Relaxed structures from a DFT study of a free-standing (0001) film of 4 cation layers cut from hexagonal (P-3m1) La2O3; indexed on a 3.9 × 3.9 × 6.1 Å cell, 2×2 cell, with 5 HF taken up on each face per 53 Å² cell

They can include metastable forms, forms that only their symmetry keeps from distorting, and reference structures, such as a clean host or a free molecule. Many lattices were held, and may come from another functional. Learned potentials proposed many of the starting structures, and made any amorphous part.

A film (10 F, 10 H, 16 La and 24 O atoms), relaxed in r2SCAN+rVV10:
60
Lattice="7.8549 0 0 3.9274 6.8025 0 0 0 30.3" pbc="T T F"
H 2.498 3.722 6.978
H 6.318 1.469 7.223
O 5.611 0.989 7.664
O 2.71 3.862 7.905
F 7.51 6.634 8.896
La 4.175 2.305 9.143
La 9.885 5.894 9.112
F 0.28 0.108 9.223
O 6.096 3.551 9.256
F 2.163 1.685 10.388
La 5.994 5.531 10.415
La 7.531 2.255 10.463
F 3.672 4.486 10.526
O 8.425 4.589 10.496
O 5.634 0.938 10.69
H 9.05 4.354 11.219
H 4.233 0.192 11.57
H 2.268 2.896 11.641
F 0.372 0.042 12.111
O 6.097 3.645 12.178
O 7.504 6.688 12.242
O 9.71 3.312 12.417
La 5.826 1.187 13.489
La 3.981 4.501 13.493
La 7.803 4.536 13.604
La 1.989 1.124 13.756
O 9.902 5.734 14.124
O 3.963 2.3 14.22
O 7.785 2.179 14.254
O 5.818 5.668 14.378
O 5.765 1.147 16.031
O 7.842 4.558 15.968
O 3.939 4.469 16.057
O 2.063 1.124 16.181
La 9.832 5.664 16.55
La 7.803 2.277 16.673
La 5.874 5.605 16.792
La 3.957 2.322 16.857
O 7.745 0.027 17.872
O 6.189 3.307 18.124
O 9.515 3.644 18.072
F 8.069 6.515 18.181
H 2.258 3.227 18.736
H 3.651 6.281 18.658
H 8.305 1.137 19.081
O 3.631 2.376 19.617
O 8.181 1.782 19.813
F 5.717 5.854 19.781
La 5.72 1.396 19.87
La 7.784 4.363 19.868
F 10.405 5.768 19.898
O 6.125 3.293 21.052
F 8.087 6.595 21.079
La 2.192 1.177 21.192
La 4.082 4.331 21.156
F 9.501 3.608 21.391
O 4.686 6.382 22.396
O 3.662 2.427 22.637
H 4.425 2.063 23.094
H 4.455 6.496 23.322

A film (10 F, 10 H, 16 La and 24 O atoms), relaxed in r2SCAN+rVV10:
60
Lattice="7.8549 0 0 3.9274 6.8025 0 0 0 30.2" pbc="T T F"
H 9.275 3.735 7.008
H 5.455 1.489 7.245
O 6.153 1.008 7.697
O 9.063 3.876 7.935
F 4.255 6.652 8.931
La 9.737 5.911 9.144
La 7.594 2.322 9.176
F 3.631 0.123 9.26
O 5.668 3.571 9.271
F 1.758 1.705 10.416
La 5.771 5.545 10.447
La 4.236 2.279 10.464
F 8.093 4.504 10.543
O 3.336 4.6 10.527
O 6.129 0.962 10.717
H 2.713 4.366 11.253
H 7.561 0.209 11.598
H 9.484 2.919 11.675
F 3.588 0.057 12.175
O 5.671 3.669 12.2
O 4.3 6.693 12.251
O 2.035 3.339 12.452
La 5.894 1.202 13.499
La 7.789 4.53 13.532
La 3.969 4.541 13.644
La 1.969 1.14 13.78
O 9.766 5.753 14.139
O 7.798 2.273 14.244
O 3.978 2.237 14.288
O 5.896 5.689 14.409
O 5.821 1.162 16.043
O 7.846 4.563 15.955
O 3.944 4.5 16.104
O 2.051 1.143 16.207
La 9.807 5.683 16.569
La 7.816 2.31 16.699
La 3.979 2.317 16.838
La 5.894 5.625 16.829
O 7.739 0.051 17.889
O 6.174 3.318 18.128
O 9.523 3.668 18.099
F 8.094 6.568 18.198
H 3.674 6.295 18.673
H 2.263 3.243 18.759
H 8.314 1.151 19.117
O 3.616 2.375 19.688
F 5.765 5.876 19.736
O 8.183 1.795 19.847
La 5.72 1.396 19.871
La 7.777 4.373 19.892
F 10.451 5.791 19.936
O 6.118 3.299 21.073
La 4.093 4.335 21.179
O 8.109 6.566 21.246
La 2.192 1.21 21.251
F 9.487 3.664 21.438
H 8.545 6.299 22.063
F 4.684 6.387 22.284
O 3.623 2.498 22.711
H 4.384 2.161 23.192

A film (10 F, 10 H, 16 La and 24 O atoms), relaxed in r2SCAN+rVV10:
60
Lattice="7.8549 0 0 3.9274 6.8025 0 0 0 30.1" pbc="T T F"
H 5.561 1.458 7.017
O 6.233 0.971 7.501
F 9.062 3.838 7.93
H 3.128 0.335 8.158
F 4.309 6.632 8.778
O 3.582 0.09 8.972
La 7.585 2.298 9.036
La 9.757 5.893 8.963
O 5.676 3.536 9.146
F 1.738 1.73 10.278
La 4.226 2.238 10.349
La 5.776 5.509 10.326
O 3.339 4.572 10.371
O 6.127 0.906 10.523
F 8.082 4.518 10.485
H 2.715 4.364 11.101
H 7.554 0.169 11.46
H 9.491 2.914 11.546
F 3.594 0.085 12.026
O 5.659 3.588 12.093
O 4.29 6.67 12.122
O 2.053 3.31 12.331
La 5.892 1.188 13.386
La 7.798 4.503 13.396
La 3.969 4.511 13.52
La 1.967 1.117 13.654
O 9.763 5.729 14.013
O 7.802 2.255 14.12
O 3.97 2.213 14.187
O 5.906 5.661 14.265
O 7.847 4.541 15.831
O 5.829 1.14 15.91
O 3.949 4.48 15.977
O 2.049 1.113 16.083
La 9.809 5.66 16.443
La 7.82 2.288 16.577
La 3.98 2.291 16.71
La 5.898 5.6 16.701
O 7.737 0.028 17.766
O 6.175 3.291 18.004
O 9.528 3.645 17.975
F 8.101 6.554 18.071
H 2.267 3.223 18.638
H 3.674 6.272 18.551
H 8.319 1.129 18.997
O 3.618 2.356 19.577
F 5.769 5.855 19.614
La 5.722 1.376 19.749
O 8.187 1.773 19.726
La 7.78 4.353 19.772
F 10.452 5.768 19.818
O 6.122 3.28 20.95
La 2.194 1.191 21.135
La 4.095 4.315 21.062
O 8.111 6.546 21.126
F 9.485 3.645 21.321
H 8.55 6.276 21.94
F 4.688 6.365 22.168
O 3.621 2.482 22.598
H 4.378 2.143 23.083

A film (10 F, 10 H, 16 La and 24 O atoms), relaxed in r2SCAN+rVV10:
60
Lattice="7.8549 0 0 3.9274 6.8025 0 0 0 29.1" pbc="T T F"
F 2.264 0.735 6.996
F 5.215 3.594 7.356
H 9.157 3.612 7.547
F 8.237 6.335 8.191
La 3.738 1.988 8.366
O 9.609 3.437 8.38
La 5.742 5.68 8.415
O 11.577 6.622 8.644
F 7.234 4.218 9.647
F 5.612 1.376 9.76
La 8.048 1.794 9.8
La 9.882 5.587 9.762
O 2.318 0.851 9.872
O 3.98 3.936 10.022
H 4.696 3.555 10.571
H 3.603 0.048 10.892
H 2.486 3.201 10.974
H 6.397 3.798 10.987
O 9.529 3.409 11.477
O 8.17 6.457 11.532
O 7.626 0.126 11.589
O 6.022 3.384 11.788
La 5.882 1.112 12.936
La 1.897 1.095 12.951
La 3.963 4.632 12.958
La 7.891 4.501 13.142
O 3.843 2.306 13.508
O 7.865 2.22 13.739
O 5.929 5.686 13.675
O 9.844 5.652 13.721
O 1.947 1.145 15.383
O 5.862 1.111 15.43
O 3.926 4.577 15.365
O 7.948 4.49 15.597
La 3.9 2.296 15.963
La 7.828 2.164 16.146
La 5.909 5.685 16.168
La 9.894 5.702 16.153
O 5.77 3.413 17.317
O 4.165 6.67 17.515
O 3.62 0.339 17.573
O 2.262 3.388 17.628
H 5.394 3 18.117
H 9.306 3.597 18.13
H 8.188 6.748 18.212
H 7.096 3.243 18.534
O 7.81 2.86 19.084
O 9.473 5.946 19.23
La 1.91 1.21 19.343
La 3.743 5.004 19.304
F 6.179 5.421 19.346
F 4.556 2.579 19.456
O 0.215 0.176 20.46
La 6.05 1.119 20.688
O 2.183 3.361 20.725
La 8.053 4.81 20.738
F 3.555 0.462 20.914
H 2.634 3.186 21.559
F 6.576 3.204 21.748
F 9.532 6.061 22.104

A film (10 F, 10 H, 16 La and 24 O atoms), relaxed in r2SCAN+rVV10:
60
Lattice="7.8549 0 0 3.9274 6.8025 0 0 0 29.7" pbc="T T F"
H 6.064 3.338 6.992
H 1.734 0.634 7.141
O 1.828 1.461 7.622
O 5.962 2.899 7.842
F 9.77 3.809 8.731
F 3.879 6.529 8.817
La 3.829 2.124 8.904
F 7.838 6.522 8.851
La 7.89 2.147 9.168
F 4.075 4.191 10.084
F 7.652 4.295 10.176
La 9.843 5.756 10.185
O 5.795 1.387 10.256
La 5.791 5.863 10.279
O 2.145 1.412 10.542
H 3.803 0.572 11.338
H 2.043 3.044 11.307
H 5.811 3.084 11.289
O 3.934 6.467 11.76
O 7.886 6.546 11.827
O 9.779 3.798 11.931
O 5.879 3.698 12.048
La 5.919 1.151 13.173
La 1.881 1.152 13.253
La 3.897 4.573 13.305
La 7.852 4.543 13.396
O 3.916 2.188 13.846
O 7.812 2.255 13.92
O 5.906 5.748 13.986
O 9.778 5.786 13.994
O 1.88 1.226 15.705
O 3.848 4.56 15.713
O 5.921 1.164 15.778
O 7.927 4.504 15.853
La 3.919 2.271 16.302
La 5.871 5.712 16.395
La 9.842 5.748 16.446
La 7.823 2.25 16.526
O 5.635 3.557 17.654
O 3.601 0.233 17.769
O 2.169 3.242 17.876
O 4.211 6.624 17.939
H 6.201 3.309 18.412
H 9.385 3.793 18.362
H 8.121 6.553 18.393
O 9.484 5.647 19.157
O 7.681 2.473 19.444
La 3.807 4.716 19.422
La 1.875 1.154 19.518
F 4.233 2.322 19.533
F 6.114 5.367 19.614
La 5.976 1.04 20.533
La 8.026 4.545 20.797
F 2.21 3.272 20.857
F 4.187 6.705 20.883
F 3.594 0.241 20.974
O 6.287 3.086 21.858
O 9.603 5.946 22.077
H 10.365 5.612 22.558
H 5.857 3.217 22.708

A film (10 F, 10 H, 16 La and 24 O atoms), relaxed in r2SCAN+rVV10:
60
Lattice="7.8549 0 0 3.9274 6.8025 0 0 0 29.3" pbc="T T F"
F 6.212 0.72 6.985
F 9.177 3.593 7.325
H 5.241 3.655 7.542
F 4.314 6.328 8.213
La 7.675 1.997 8.329
O 5.685 3.449 8.372
La 9.691 5.666 8.418
O 7.682 6.635 8.606
F 1.704 1.406 9.695
F 3.305 4.227 9.724
La 4.139 1.8 9.77
La 6.006 5.624 9.775
O 6.265 0.872 9.875
O 7.942 3.957 9.959
H 8.616 3.557 10.542
H 7.546 0.094 10.864
H 6.437 3.207 10.915
H 2.424 3.735 10.988
O 3.654 0.111 11.52
O 5.651 3.42 11.453
O 4.239 6.516 11.533
O 2.04 3.347 11.798
La 5.877 1.08 12.891
La 1.966 1.103 12.952
La 3.937 4.503 13.05
La 7.897 4.577 12.987
O 7.759 2.286 13.57
O 9.824 5.702 13.624
O 4.016 2.204 13.669
O 5.928 5.6 13.685
O 1.917 1.158 15.379
O 3.859 4.514 15.436
O 5.941 1.069 15.457
O 7.972 4.5 15.46
La 3.96 2.217 16.061
La 7.845 2.243 16.076
La 5.901 5.647 16.085
La 9.855 5.69 16.171
O 5.772 3.472 17.3
O 3.625 0.142 17.444
O 2.115 3.198 17.545
O 4.229 6.555 17.658
H 6.296 3.228 18.091
H 9.356 3.745 18.066
H 8.126 6.483 18.1
O 9.486 5.598 18.878
F 4.222 2.263 19.096
La 3.811 4.669 19.146
La 1.827 1.102 19.185
O 7.673 2.424 19.24
F 6.119 5.321 19.296
La 5.939 1.013 20.24
F 2.23 3.242 20.543
La 8.01 4.505 20.509
F 3.567 0.229 20.65
F 4.152 6.645 20.587
O 6.119 3.132 21.489
O 9.552 5.93 21.806
H 5.651 3.287 22.315
H 10.324 5.603 22.276
